First-principles data

Crystal & Case & Theory & Remark & Number of contacts per unit area between film O and electrode Ru atoms [per nm²] & Closest O(film)···Ru(electrode) contact [Å] & Average contact length d_avg from oxygen in the film to ruthenium in the electrode [Å] & Number of contacts per unit area between film In and electrode Ru atoms [per nm²] & Closest In(film)···Ru(electrode) contact [Å] & Average contact length d_avg from indium in the film to ruthenium in the electrode [Å] \\
\hline
a shorted capacitor of polar (Pca21) Hf0.5Zr0.5O2 (111) between Ru(0001) electrodes & 6 cation planes thick, ordered alloy, hcp Ru strained to fit the film, abrupt single-domain model, polarization counted from cubic fluorite, with In in place of all the outermost cations and 1/2 O removed for each outermost cation at its top interface, polarized toward the top interface, at the interface that the polarization points toward & r2SCAN+rVV10 & not checked against measurements & 8.8 & 2.05 & 2.09 & 19.9 & 2.74 & 3.00 \\